First-principles data

formula & symmetry & case & method & remark & result \\
\hline
SiC & F-43m & Li occupying an interstitial site at a (111) extrinsic fault, defect charge of +1 & HSE06 on r2SCAN geometries & not checked against measurements & ΔE_seg (most stable site in or adjacent to the polar fault vs. the side where the guest is lower in energy, < 0 if bound) 0.124 eV \\
SiO2/Si(110) heterostructure & - & at interface 1 & r2SCAN & one small model of the interface; the same calculation in HSE06 missed its lab check & ΔEv (Si VBM − a-SiO2 VBM) 2.95 eV; E_CBM(a-SiO2) − E_CBM(Si) 2.66 eV \\